Computed values

Hf3Zr3In2 (space group Pmmm); r²SCAN; resistivity times mean free path along worst axis 17.3 ×10⁻¹⁶ Ω m²
CaLaPdAu (space group Amm2); r²SCAN; resistivity times mean free path along worst axis 26.2 ×10⁻¹⁶ Ω m²
Zr10Bi7 (space group P-31m); r²SCAN; resistivity times mean free path along worst axis 35.1 ×10⁻¹⁶ Ω m²
La2Cu2Ga3 (space group Cmcm); r²SCAN; resistivity times mean free path along worst axis 21.7 ×10⁻¹⁶ Ω m²